formula & case & method & remark & distance from the attacked Al to the leaving N [Å] & distance from the attacked Al to the molecule's N [Å] & distance from the molecule's N to the transferred H [Å] & distance from the leaving N to the transferred H [Å] \\
\hline
vitreous AlN & reaction Al-N + NH3 → Al-NH2 + H-N of one molecule with one Al-N bond, at one 1.86 Å bond picked for a low product, with the attacked Al bonded to 4 N, and the leaving N to 4 Al at angles of 94°, 101° and 139° to the bond, with the molecule beside it, before it reacts & r²SCAN+rVV10 & a learned potential made the glass; other bonds change too & 1.85 & 2.54 & 1.06 & 1.72 \\